First-principles data

Compound  Functional  Result
4-coordinated vacancy neighboring one dopant atom in La-doped polar HfO2 for Δμ(O) = −2 eV  Ours   (r²SCAN, Freysoldt)  thermal depth of the first trapped electron 1.88 eV; first-electron relaxation energy 1.09 eV; binding energy 1.36 eV
threefold vacancy beside Sn in ZrO2 at Δμ(O) = −3 eV  VASP (PBEsol, Makov-Payne)  thermal depth of the first trapped electron 1.30 eV; vertical trap depth of the first electron 2.61 eV; binding energy 0.368 eV
Y2O3 with a vacant four-coordinated site next to scandium and magnesium under Δμ(O) = −2 eV conditions  Ours   (r²SCAN, Freysoldt)  thermal depth of the first trapped electron 1.60 eV; correlation energy (U) 0.899 eV